First-principles data

[GGA-PBE] rhombohedral Zn₂HfSnO₆ in R3, -1.5% uniaxial strain along [0001], other dimensions held: effective mass of electrons = 0.29 m_0
[LDA] trigonal Al₂PAs in P3m1: effective mass of electrons = 0.32 m_0
[MACE-MPA-0 (machine-learned potential)] tetragonal LuTiAl₂O₆ in P4/mmm, at 2.5 GPa: volume = 9.7 Å³/atom
[PW91] rhombohedral Ni₃Fe in R-3m, +3% biaxial strain in the (0001) plane, other dimensions held: magnetic moment = 1.15 μ_B/atom [observed: unstrained Ni3Fe (Cu3Au type, Pm-3m): saturation moment per atom = 1.2 μB (ordered, approximate)]
[GGA-PBEsol] orthorhombic RhCu₂Al₃ in Fmm2, at 2.5 GPa: D(E) averaged from about 0.2 eV below to about 0.2 eV above EF = 0.368 states/eV per atom
[mBJ] rhombohedral Cd₅S₃Se₂ in R3m: hole eff. mass (directional harmonic avg.) = 0.505 m_0
[PET-OMat-S (machine-learned potential)] CaCu5-type LaNi₅ in P6/mmm, -1.6% biaxial strain in the (0001) plane: energy relative to the unstrained structure = 5.515 meV/atom, direction-averaged in-plane stress σip (positive for tension) = -3.998 GPa
[Stillinger-Weber (force field)] orthorhombic Zn₃SSeTe in Imm2: bulk elastic modulus = 86 GPa
[r²SCAN] rhombohedral Mn₇HgO₁₂ in R-3: theoretical lowest unoccupied minus highest occupied band energy on the Brillouin-zone sampling grid (can exceed the band gap, 0 if smaller than 0.1 eV) = 0.00 eV
[LDA] monoclinic PbGeO₂ in Cm: effective mass of electrons = 0.48 m_0
[r²SCAN] Mn6SnBi in P-6m2, -3% biaxial strain in the (11-20) plane: maximum spin magnetic moment on a single atom = 2.592 Bohr magnetons
[LAK] hexagonal HfRuBi in P-62m, at 2 GPa: D(E) averaged from about 0.2 eV below to about 0.2 eV above EF = 0.531 states/eV per atom
[HSE06@PBE] MgZnGe2O6 in R3, +1.5% biaxial strain in the (0001) plane: theoretical energy gap = 4.59 eV
[GGA-PBE] orthorhombic La₃NbO₇ in Cmcm: E_f = -3.34 eV atom⁻¹
[r²SCAN] AlB2-type LuB2 in P6/mmm, -1.5% biaxial strain in the (0001) plane: D(E) averaged from about 0.2 eV below to about 0.2 eV above EF = 0.270 states/eV per atom, average Fermi velocity = 7.243 10⁵ m/s, energy relative to the unstrained structure = 8.166 meV/atom, direction-averaged in-plane stress σip (positive for tension) = -7.356 GPa
[RPBE] orthorhombic CuSn₄ in Ccce: volume = 25.9 Å³/atom